fcc cobalt metal, (111)-oriented surface, thickness t = 8.1 Å by DFT-LDA => work function 5.35 eV; vs measured: Co (fcc, Fm-3m): work function 5 eV
cubic TiAg$_{3}$ in Pm$\bar{3}$m, no. 221, (111)-oriented surface, thickness t = 9.4 Å by GGA-PBEsol => work function 4.36 eV
rhombohedral copper chromium disulfide in R3m, no. 160, (11$\bar{2}$0)-oriented surface, thickness t = 5.2 Å by GGA-PBE => work function 4.82 eV
orthorhombic IrPtSi$_{2}$ in Pmn2$_{1}$, no. 31, (100)-oriented surface, thickness t = 3.5 Å by GGA-PBEsol => work function 4.70 eV
tetragonal RuNiGe$_{2}$ in P4/mmm, no. 123, (110)-oriented surface, thickness t = 4.3 Å by GGA-PBE => work function 4.64 eV
orthorhombic SnPb$_{2}$SiCGe$_{3}$ in Amm2, no. 38, (010)-oriented surface, thickness t = 20.7 Å by r²SCAN => work function 4.54 eV
monoclinic Li$_{3}$Mg$_{2}$ in C2/m, no. 12, (100)-oriented surface, thickness t = 14.4 Å by PBE+D3(BJ) => work function 3.63 eV
D022 tantalum trialuminide, (100)-oriented surface, thickness t = 9.7 Å by GGA-PBEsol => work function 4.43 eV; vs measured: TaAl3 (phase not stated): work function 3 eV (1500 K, approximate)
ordered GeSe$_{0.75}$Te$_{0.25}$, Li$_{\mathrm{Ge}}$ (next to 2 Se and 1 Te) in a sheet, 1/16 substitution by GGA-PBEsol (remark: doubtful) => work function 4.35 eV
BaFe2PAs in I4mm, (100) surface, 7.8 Å film by revPBE (remark: doubtful) => work function 3.66 eV
Ti$_{2}$Te$_{2}$P, nanosheet by DFT-LDA => work function 5.20 eV
PtCoO$_{2}$ delafossite, (11$\bar{2}$0)-oriented surface, thickness t = 8.4 Å by r²SCAN => work function 4.70 eV
NiFe, (110) surface slab, film thickness ~9 Å, {100}-oriented with respect to the parent cubic axes by GGA-PBEsol => work function 4.70 eV
FeCoB in Fmmm, (110) surface, 3.5 Å film by DFT-LDA => work function 4.59 eV
orthorhombic Ag$_{2}$CuAl$_{2}$ in Immm, no. 71, (001)-oriented surface, thickness t = 6.8 Å by revPBE+D3(BJ) => work function 4.25 eV
Cu$_{3}$Al$_{2}$, (001) surface slab, film thickness ~8 Å, {210}-oriented with respect to the parent cubic axes by r²SCAN => work function 4.37 eV
hafnium disilicide, (110) surface slab, thickness t ≈ 11 Å by GGA-PBE => work function 3.21 eV
monoclinic ordered Ta$_{0.5}$Nb$_{0.5}$Ru in P2/m, no. 10, (100)-oriented surface, thickness t = 9.0 Å by GGA-PBEsol => work function 4.51 eV
HfSTe, nanosheet by GGA-PBEsol (remark: doubtful) => work function 4.75 eV
fluorite-type Al2Cu in Fm-3m, (110) surface, 4.1 Å film by r²SCAN => work function 4.54 eV
WCrN2 in I4mm, (110) surface, 7.8 Å film by DFT-LDA (remark: doubtful) => work function 4.22 eV
4Hb-tantalum(IV) selenide in P6$_{3}$/mmc, no. 194, nanosheet, 1 layer thick by DFT-LDA => work function 4.99 eV
ThCo2Si2 in I4/mmm, (100) surface, 6.0 Å film by GGA-PBEsol => work function 4.16 eV
CrSi2-type tantalum digermanide, (0001)-oriented surface, thickness t = 6.8 Å by GGA-PBE => work function 4.33 eV
trigonal Pt$_{3}$NiAl$_{6}$ in P3m1, no. 156, (11$\bar{2}$0)-oriented surface, thickness t = 4.2 Å by GGA-PBE => work function 4.66 eV
hexagonal zirconium ruthenium phosphide, (10$\bar{1}$0)-oriented surface, thickness t = 5.6 Å by GGA-PBE => work function 3.63 eV
rhombohedral CuScAsCl in R3m, no. 160, nanosheet, number of layers: 3 by optB88-vdW (remark: doubtful) => work function 3.89 eV
orthorhombic FeNiB$_{2}$ in Pmn2$_{1}$, no. 31, (100)-oriented surface, thickness t = 9.2 Å by DFT-LDA (remark: doubtful) => work function 5.42 eV
yttrium diboride, (11$\bar{2}$0) surface slab, thickness ≈ 10 Å, Hf substituted for the outermost Y by r²SCAN => work function 4.26 eV
MnP-type platinum monosilicide, (001)-oriented surface, thickness t = 9.0 Å by GGA-PBE => work function 4.80 eV; vs measured: PtSi (Pnma): work function 5.4 eV (approximate mid-value of reported values)
monoclinic HfTaSe$_{4}$ in P2/m, no. 10, nanosheet, number of layers: 2 by rev-vdW-DF2 => work function 4.96 eV
PtAg3 in Pm-3m, (111) surface, 9.3 Å film by GGA-PBEsol => work function 4.94 eV